DFT results

In the lab, bulk SnSe2 (CdI2 type, P-3m1) shows a smallest direct gap of 1.62 eV (single crystal, 300 K, forbidden direct transitions, optical absorption edge). Calculations on a sheet of 1T-SnSe2 [P-3m1] (3 layers) with PBE0@PBE yield a computed smallest direct gap of 2.205 eV. With PET-OMat-S+D3(BJ) (machine-learned potential), we obtain for ordered Cd₀.₂₅Zn₀.₇₅S₀.₅Se₀.₅ [P3m1, #156] (remark: without LO-TO splitting) a highest-frequency Γ mode without LO–TO splitting of 320 cm-1. With PBEsol, we obtain for a (001) slab of HfO₃Pb [Pnma, #62] (thickness t = 5.8 Å) an IP of 5.47 eV. With r2SCAN, we obtain for the (010) surface of SnSi2 [Imm2] (12.3 Å film, hydrogen-capped) (remark: doubtful: it includes the strain energy of another functional's geometry) a surface formation energy with respect to the bulk and H₂ molecules of 0.312 J/m^2. With PET-OMAD-S (machine-learned potential), we obtain for AgIrSi₂ [Pmn2₁, #31] a bulk modulus B_0 of 168 GPa. With PBE+D3, we obtain for ordered InTe₀.₅Se₀.₅ [Cm, #8] a computed smallest direct gap of 0.203 eV. With PBEsol, we obtain for a neutral Pb-on-Nb antisite (PbNb) in BaNb₂O₆Pb [Fm3̄m, #225] (30-atom host supercell) an electronic DOS in a window of about ±0.4 eV centered on the Fermi energy of 0.207 states/eV per atom. With r²SCAN+D3(BJ), we obtain for Na₄O₆SnTi [C2, #5] (remark: doubtful: it includes the strain energy of another functional's geometry) a formation energy referenced to the C2/c phases of Na₂TiO₃ and Na₂SnO₃ of 23.07 meV/atom. Calculations on Ti3Co2Si3 [Cmcm] with PBEsol yield an electronic DOS in a window of about ±0.4 eV centered on the Fermi energy of 0.801 states/eV per atom. Calculations on ordered TiGe₀.₅Si₁.₅ [C222, #21] with r2SCAN yield an electronic DOS in a window of about ±0.4 eV centered on the Fermi energy of 0.334 states/eV per atom. With WC, we obtain for an ultrathin sheet of Br₃Ti (remark: doubtful) an electronic DOS in a window of about ±0.4 eV centered on the Fermi energy of 0.678 states/eV per atom and a spin polarization near the Fermi level of 93.35 %. With LDA, we obtain for CoFe₃ [Cmmm, #65] a computed E_g of 0.00 eV. With r²SCAN+rVV10, we obtain for Si-site Ga (GaSi) (site 2 of 2) in alpha-N₄Si₃ (1-in-12 replacement) a total spin moment per cell of 1 μ_B and a max. atomic spin moment m_s of 0.201 μ_B. With PBEsol, we obtain for Ge₂NiRu [P4/mmm, #123] an atomic volume of 13.1 Å³/atom. With PET-OMat-S (machine-learned potential), we obtain for ordered Ga₀.₅Al₀.₅P [P3m1, #156] an atomic volume of 20.9 Å³/atom. Calculations on RuSeTe [Pmn2₁, #31] with r²SCAN+rVV10 yield an atomic volume of 20.5 Å³/atom.